Calculated properties

With r2SCAN, we obtain for VNiZn2 [No. 99] a nearest neighbours (Ni–Zn) of 2.50 Å, a nearest neighbours (V–Ni) of 2.54 Å and a nearest neighbours (Zn–Zn) of 2.64 Å.

Calculations on LiCaCd2F8 [Pmmm] with r2SCAN yield a nearest neighbours (Li–F) of 2.27 Å, a nearest neighbours (Cd–F) of 2.29 Å and a nearest neighbours (Ca–F) of 2.32 Å.

With r2SCAN, we obtain for rubidium beryllium fluoroborate [No. 167] a nearest neighbours (B–O) of 1.37 Å, a nearest neighbours (Be–F) of 1.53 Å and a nearest neighbours (Rb–F) of 2.83 Å.

With r2SCAN, we obtain for TbRu2CP [No. 63] a nearest neighbours (Ru–C) of 1.85 Å, a nearest neighbours (Ru–P) of 2.42 Å and a nearest neighbours (Tb–C) of 2.63 Å.

Calculations on Y2CoPdAl4 [No. 38] with r2SCAN yield a nearest neighbours (Co–Al) of 2.43 Å, a nearest neighbours (Pd–Al) of 2.55 Å, a nearest neighbours (Y–Co) of 2.79 Å and a nearest neighbours (Y–Pd) of 2.86 Å.

With r2SCAN, we obtain for BaPt6Sb4 [I-42m] a nearest neighbours (Pt–Sb) of 2.58 Å, a nearest neighbours (Pt–Pt) of 2.86 Å and a nearest neighbours (Ba–Sb) of 3.31 Å.

Calculations on Y2Pd6Ge [No. 164] with r2SCAN yield a nearest neighbours (Pd–Ge) of 2.45 Å and a nearest neighbours (Y–Pd) of 2.94 Å.

With r2SCAN+rVV10, we obtain for indium bismuthide [No. 186] a nearest neighbours (In–Bi) of 2.90 Å.

Calculations on CaZrBi2 [No. 166] with r2SCAN+rVV10 yield a nearest neighbours (Zr–Bi) of 3.01 Å and a nearest neighbours (Ca–Bi) of 3.18 Å.

Calculations on AuSbSe [Pm] with r2SCAN yield a nearest neighbours (Au–Se) of 2.59 Å and a nearest neighbours (Au–Sb) of 2.65 Å.

Calculations on Pd5Au5Zn2 [No. 12] with r2SCAN yield a nearest neighbours (Pd–Zn) of 2.67 Å, a nearest neighbours (Au–Zn) of 2.73 Å, a nearest neighbours (Pd–Au) of 2.74 Å and a nearest neighbours (Pd–Pd) of 2.83 Å.

Calculations on In6Ga2Bi [No. 12] with r2SCAN yield a nearest neighbours (In–Ga) of 2.87 Å and a nearest neighbours (Ga–Bi) of 3.21 Å.